Calculated properties

C_O+H near the a-SiO$_{2}$/a-InGaZnO$_{4}$ interface (model 2), 1.9 Å into the amorphous InGaZnO4 from interface 1 by HSE06 (remark: one site in one model; this method missed its lab check) => isotropic C$\bar{1}$3 hyperfine coupling of the atom with the most spin at charge state +2 43.0 MHz
defect complex of C_O and H near the interface of amorphous Al$_{2}$O$_{3}$ on amorphous InGaZnO$_{4}$, 0.1 Å into the amorphous InGaZnO4 from interface 2 by HSE06 (remark: one site in one model; its depth differs with its charge; this method missed its lab check) => isotropic C$\bar{1}$3 hyperfine coupling of the atom with the most spin at charge state 0 43.3 MHz
C_i near the a-HfO$_{2}$/a-InGaZn$_{4}$O$_{7}$ interface, 0.4 Å into the amorphous HfO2 from interface 2, bonded to 3 O at charge +4, bonded to 2 O + 1 Zn at charge +2 by HSE06 (remark: one site in one model; this method missed its lab check) => isotropic C$\bar{1}$3 hyperfine coupling of the atom with the most spin at charge state +3 446.1 MHz
V_Si close to the interface between nitrided SiO$_{2}$ and the polar faces of 4H-SiC, 1.3 Å into the 4H-SiC from interface 2, the C face, (000-1), of 4H-SiC against nitrided SiO2, at a site bonded to 2 C + 2 N by HSE06 (remark: one site in one model; the defect moves or rebonds away from this site; this method missed its lab check) => isotropic C$\bar{1}$3 hyperfine coupling of the atom with the most spin at charge state +1 102.6 MHz
missing Si atom near the Al$_{2}$O$_{3}$/4H-SiC(0001) interface, 4.0 Å into the 4H-SiC from interface 2, the C face, (000-1), of 4H-SiC against Al2O3, at a site bonded to 4 C by HSE06 (remark: one site in one model; involves a charge that breaks a bond of the interface's own; a broken-symmetry spin state; this method missed its lab check) => isotropic C$\bar{1}$3 hyperfine coupling of the atom with the most spin at charge state -1 96.6 MHz